With MACE-MPA-0 (machine-learned potential), we obtain for HfZrB4 (space group Immm) (remark: without LO-TO splitting) a highest phonon wavenumber at q = 0 (without LO–TO splitting) of 731 cm-1.
Calculations on SrPb2Bi (space group P4/mmm) (-0.8% biaxial strain in the (110) plane) with vdW-DF-C09 (remark: doubtful: the differences between the cells may be largely numerical noise or rounding; without LO-TO splitting) yield a highest phonon wavenumber at q = 0 (without LO–TO splitting) of 135 cm-1.